Simulation summary

At the PBEsol level, GaBPSb (space group P3m1, no. 156) (+4.5% biaxial strain parallel to (0001)) shows a bulk modulus of 63 GPa. At the PET-OMAD-S (machine-learned potential) level, InB2N3 (space group P3m1) shows a bulk modulus of 224 GPa. At the PET-OMAD-S (machine-learned potential) level, ScAg2Ga (space group Fm-3m, no. 225) shows a bulk modulus of 95 GPa. According to PET-MAD-S 1.6 (machine-learned potential), TiSnC2 (space group P-4m2, no. 115) has a bulk modulus of 147 GPa. According to PET-OMAD-S (machine-learned potential), MgPdBi (space group F-43m, no. 216) has a bulk modulus of 75 GPa. At the PBEsol level, Y3TlZn2 (space group P-3m1, no. 164) shows a bulk modulus of 67 GPa. At the PET-MAD-S 1.6 (machine-learned potential) level, AgPN2 (space group I-42d, no. 122) shows a bulk modulus of 184 GPa. According to PBEsol, AlBNP (space group P3m1, no. 156) ([1-100] axis strained uniaxially by -0.5%) has a bulk modulus of 174 GPa. According to PBE, rock-salt CsCl (space group Fm-3m) has a bulk modulus of 12 GPa. In experiments on CsCl (CsCl structure, Pm-3m), the bulk modulus is 17.12 GPa (Murnaghan fit to 45 kbar, piston displacement compression). At the PBEsol level, WAlN2 (space group P3m1, no. 156) shows a bulk modulus of 253 GPa. According to PET-OMAD-S (machine-learned potential), rock-salt scandium arsenide (space group Fm-3m, no. 225) has a bulk modulus of 89 GPa. According to MACE-MPA-0 (machine-learned potential), Ag2BC2 (space group I4/mmm, no. 139) (remark: doubtful: it relaxed to a cell whose proportions differ from the given one's by over 8%) has a bulk modulus of 142 GPa.